Computed values

[Boltzmann equation in r2SCAN+rVV10] CdGa4As4S (R3m): share of the lattice thermal conductivity that is tunnelling between modes at 300 K by the Boltzmann equation in r2SCAN = 0.75 %, ratio of the best direction's lattice thermal conductivity to the worst's at 300 K by the Boltzmann equation in r2SCAN = 2.04, lattice thermal conductivity in r2SCAN with dispersion forces at 300 K in the worst direction = 9.05 W/(m K), mean width of the phonons, as a share of their frequency, at 300 K by the Boltzmann equation in r2SCAN = 0.73 %, mean lattice thermal conductivity at 300 K by the Boltzmann equation in r2SCAN = 15.32 W/(m K)
[HSEsol] TaIBr4 (P-1): theoretical least direct gap = 2.59 eV, density = 4.95 g/cm³, energy above competing phases = 5 meV/atom
[r2SCAN meta-GGA] Ba4Nb2WO12 (R-3m): density = 6.73 g/cm³, energy above competing phases = 16 meV/atom, cohesive energy = 6.41 eV/atom
[r2SCAN meta-GGA] β-Nb2N (P-31m), (10-11) slab: surface energy = 2.7 J/m²
[r2SCAN+rVV10] KBa2O (Cmme), (0 4 1) slab: surface energy = 0.2 J/m²
[r2SCAN+D4] Ag13Cd3 (Amm2): shear modulus = 28 GPa, Young's modulus = 78 GPa
[r2SCAN meta-GGA] Hf5CuSb3 (P63/mcm): density = 12.16 g/cm³, energy above competing phases = -22 meV/atom, cohesive energy = 5.36 eV/atom, states at Fermi level = 0.42 per eV per atom
[DFT (PBEsol)] Tb2Co3Ge5 (Ibam), (1 2 1) slab: work function = 3.4 eV
[isotropic Eliashberg theory in PBEsol] Ti2GaGe3 (Amm2): superconducting temperature by isotropic Eliashberg theory = 0.0 K
[HSE06 hybrid DFT] Ag3InGa2Se6 (I-4): theoretical band gap = 1.2 eV
[strained cells' levels (r2SCAN, without spin-orbit coupling)] CdInSbTe (Pmn21), temperature: 600, bands: hse06, carriers: electrons, doping: 19: electrons' deformation potential = 6.2 eV
[AMSET without the carriers' screening of phonons (r2SCAN's bands fitted to HSE06's, with spin-orbit coupling)] half-Heusler TiPdSn: share of polar phonons in the pure crystal's scattering of holes at 600 K = 86 %, ratio of the best axis's peak power factor with holes at 600 K by AMSET to the worst axis's at that doping = 1.0, peak power factor with holes at 600 K by AMSET along the best axis = 94.6 μW/(cm K²), conductivity with 10¹⁹ holes per cm³ at 600 K by AMSET = 41 S/cm, mobility with 10¹⁹ holes per cm³ at 600 K by AMSET = 25 cm²/(V s)
[rev-vdW-DF2] HfAs2 (Pnma): formation energy = -0.8 eV per atom
[r2SCAN+U] In3VO6 (R3): density = 6.76 g/cm³, energy above competing phases = 44 meV/atom
[HSE06 with spin-orbit coupling where it matters, over all directions] K2Zn3O4 (C2/c): mean electron effective mass = 0.35 electron masses
[r2SCANh] Ga2TeSe2 (I41md): static dielectric constant = 8